Simulation summary

[r2SCAN+rVV10] Bi2SbAsSe3Te3 (Pm) (remark: doubtful: it includes the strain energy of another functional's geometry): mixing energy relative to Bi2Sb2Se3Te3 and Bi2As2Se3Te3 in the Pm structure = -9.050 meV per atom